When a (11-20)-oriented CuInO2 surface (space group R3m, No. 160) (t_film = 7.0 Å) is calculated with PBE, the average nearest-neighbor distance is 1.982 Å, the separation of the film's two opposite outermost atomic planes is 5.435 Å and the shortest interatomic contact is 1.850 Å.

When the (110) surface of L10 CoNi (space group P4/mmm) (5.1 Å film) is calculated with PBEsol, the average nearest-neighbor distance is 2.398 Å, the separation of the film's two opposite outermost atomic planes is 3.378 Å and the shortest interatomic contact is 2.391 Å.

When a (100)-oriented Cu3Ti-type Cu3Sn surface (t_film = 8.5 Å) is calculated with PBEsol, the average nearest-neighbor distance is 2.598 Å, the separation of the film's two opposite outermost atomic planes is 6.773 Å and the shortest interatomic contact is 2.552 Å.

We ran PBEsol on a (110)-cut slab of Si2N2O (t ≈ 9 Å, outermost N atoms replaced with P) and found that its average nearest-neighbor distance is 1.707 Å, its height difference Δz between the highest and lowest atoms is 9.343 Å and its minimum distance d_min from a substitution site to any atom in the rest of the slab is 2.103 Å.

We ran PBEsol on a (010)-oriented MoP2 surface (space group Cmc21, No. 36) (t_film = 5.6 Å) and found that its average nearest-neighbor distance is 2.283 Å, its separation of the film's two opposite outermost atomic planes is 4.547 Å and its shortest interatomic contact is 2.201 Å.

We ran PBEsol on a (110)-cut slab of LiAg (t ≈ 11 Å, outermost Li atoms replaced with Gd) and found that its average nearest-neighbor distance is 2.816 Å, its height difference Δz between the highest and lowest atoms is 19.03 Å and its minimum distance d_min from a substitution site to any atom in the rest of the slab is 3.074 Å.

When the (100) surface of HfSiSe (space group P4/nmm) (3.6 Å film) is calculated with r2SCAN, the average nearest-neighbor distance is 2.531 Å, the separation of the film's two opposite outermost atomic planes is 3.203 Å and the shortest interatomic contact is 2.314 Å.

When the (11-20) surface of Ga2AlP2As (space group P3m1) (7.9 Å film) is calculated with PBE, the average nearest-neighbor distance is 2.374 Å, the separation of the film's two opposite outermost atomic planes is 6.660 Å and the shortest interatomic contact is 2.338 Å.

When a sheet of Bi4SSe3Te2 (space group C2/m) (1 layer) is calculated with PBE+D3(BJ), the average nearest-neighbor distance is 2.921 Å, the height difference Δz between the highest and lowest atoms is 7.252 Å, the lattice parameter along the a axis is 4.169 Å and the unit-cell parameter b is 7.219 Å.

When an atomically thin sheet of Al4Ga2Se3S3 is calculated with PBE, the average nearest-neighbor distance is 2.371 Å, the height difference Δz between the highest and lowest atoms is 5.049 Å, the lattice parameter along the a axis is 3.703 Å, the mean interatomic distance between gallium and its 4 nearest neighbouring atoms is 2.454 Å and the mean interatomic distance between aluminum and its 4 nearest neighbouring atoms is 2.448 Å.

When an atomically thin sheet of SnPtSe4 (space group C2/m, No. 12) (3-layer slab) is calculated with PBE+D3(BJ), the average nearest-neighbor distance is 2.561 Å, the height difference Δz between the highest and lowest atoms is 14.09 Å and the mean interlayer d-spacing is 5.525 Å.

We ran r2SCAN on the (101) surface of Zr2Fe (space group I4/mcm) (4.2 Å film) and found that its average nearest-neighbor distance is 2.439 Å, its separation of the film's two opposite outermost atomic planes is 2.619 Å and its shortest interatomic contact is 2.380 Å.

When an atomically thin sheet of Sb2S2BrI (space group Pmn21, No. 31) (1 layer thick) is calculated with PBE+D3(BJ), the average nearest-neighbor distance is 2.659 Å, the height difference Δz between the highest and lowest atoms is 6.891 Å, the lattice parameter along the a axis is 4.008 Å and the unit-cell parameter b is 9.916 Å.

We ran PBE on a (001)-oriented TaMoO4 surface (space group P21/c, No. 14) (t_film = 7.4 Å) and found that its average nearest-neighbor distance is 1.955 Å, its separation of the film's two opposite outermost atomic planes is 7.631 Å and its shortest interatomic contact is 1.895 Å.

When the (11-20) surface of CsCd4P3 (space group R-3m) (6.5 Å film) is calculated with r2SCAN, the average nearest-neighbor distance is 2.695 Å, the separation of the film's two opposite outermost atomic planes is 5.422 Å and the shortest interatomic contact is 2.482 Å.

When a (001)-oriented CoCu surface (space group Pmmn, No. 59) (t_film = 5.0 Å) is calculated with PBEsol, the average nearest-neighbor distance is 2.410 Å, the separation of the film's two opposite outermost atomic planes is 3.705 Å and the shortest interatomic contact is 2.410 Å.

When a (010)-oriented Ti3NbCN3 surface (space group Cm, No. 8) (t_film = 7.5 Å) is calculated with PBEsol, the average nearest-neighbor distance is 2.029 Å, the separation of the film's two opposite outermost atomic planes is 6.124 Å and the shortest interatomic contact is 1.959 Å.

We ran PBE on the (11-20) surface of LaTiTaO6 (space group P312) (10.5 Å film) and found that its average nearest-neighbor distance is 1.967 Å, its separation of the film's two opposite outermost atomic planes is 9.649 Å and its shortest interatomic contact is 1.756 Å.

We ran PBEsol on a (001)-oriented MgSiO3 surface (space group C2/m, No. 12) (t_film = 22.1 Å) and found that its average nearest-neighbor distance is 1.701 Å, its separation of the film's two opposite outermost atomic planes is 20.96 Å and its shortest interatomic contact is 1.589 Å.

When a (010)-oriented InS surface (space group Pnnm, No. 58) (t_film = 16.0 Å) is calculated with PBE, the average nearest-neighbor distance is 2.570 Å, the separation of the film's two opposite outermost atomic planes is 13.22 Å and the shortest interatomic contact is 2.552 Å.

When a (001)-oriented C54 TiSi2 surface (space group Fddd, No. 70) (t_film = 12.8 Å) is calculated with PBEsol, the average nearest-neighbor distance is 2.506 Å, the separation of the film's two opposite outermost atomic planes is 10.64 Å and the shortest interatomic contact is 2.483 Å.

When a (110)-oriented B2 RuAl surface (t_film = 12.6 Å) is calculated with r2SCAN, the average nearest-neighbor distance is 2.571 Å, the separation of the film's two opposite outermost atomic planes is 10.54 Å and the shortest interatomic contact is 2.564 Å.

We ran LDA on a (110)-oriented Cs2NaScF6 surface (space group Fm-3m, No. 225) (t_film = 12.1 Å) and found that its average nearest-neighbor distance is 2.198 Å, its separation of the film's two opposite outermost atomic planes is 11.63 Å and its shortest interatomic contact is 1.923 Å.

When the (010) surface of K2CuAs (space group Cmcm) (11.4 Å film) is calculated with PBE, the average nearest-neighbor distance is 2.797 Å, the separation of the film's two opposite outermost atomic planes is 10.95 Å and the shortest interatomic contact is 2.292 Å.

When a (110)-oriented B2 ScAl surface (t_film = 16.6 Å) is calculated with PBEsol, the average nearest-neighbor distance is 2.889 Å, the separation of the film's two opposite outermost atomic planes is 14.54 Å and the shortest interatomic contact is 2.857 Å.

We ran r²SCAN+rVV10 on a sheet of BN (space group P-6m2) (3 layers) and found that its average nearest-neighbor distance is 1.443 Å, its height difference Δz between the highest and lowest atoms is 6.556 Å and its mean interlayer d-spacing is 3.277 Å.

When the (010) surface of TiTaNbC3 (space group Imm2) (4.4 Å film) is calculated with PBEsol, the average nearest-neighbor distance is 2.123 Å, the separation of the film's two opposite outermost atomic planes is 2.334 Å and the shortest interatomic contact is 2.094 Å.

We ran PBEsol on a (11-20)-oriented ordered MnS0.5Se0.5 surface (space group P3m1, No. 156) (t_film = 8.0 Å) (remark: not the ground state) and found that its average nearest-neighbor distance is 2.382 Å, its separation of the film's two opposite outermost atomic planes is 6.601 Å and its shortest interatomic contact is 2.319 Å.

When a (11-20)-oriented CaIn2P2 surface (space group P63/mmc, No. 194) (t_film = 6.0 Å) is calculated with PBEsol, the average nearest-neighbor distance is 2.562 Å, the separation of the film's two opposite outermost atomic planes is 4.206 Å and the shortest interatomic contact is 2.443 Å.

When a (100)-oriented WOS surface (space group Cmmm, No. 65) (t_film = 6.9 Å) is calculated with PBEsol, the average nearest-neighbor distance is 2.054 Å, the separation of the film's two opposite outermost atomic planes is 6.778 Å and the shortest interatomic contact is 1.890 Å.

We ran PBE on a (110)-oriented B1 SrS surface (t_film = 6.4 Å) and found that its average nearest-neighbor distance is 2.971 Å, its separation of the film's two opposite outermost atomic planes is 4.215 Å and its shortest interatomic contact is 2.937 Å.

We ran rev-vdW-DF2 on an atomically thin sheet of tetragonal PbO (2-layer slab) and found that its average nearest-neighbor distance is 2.338 Å, its height difference Δz between the highest and lowest atoms is 7.547 Å and its mean interlayer d-spacing is 5.140 Å.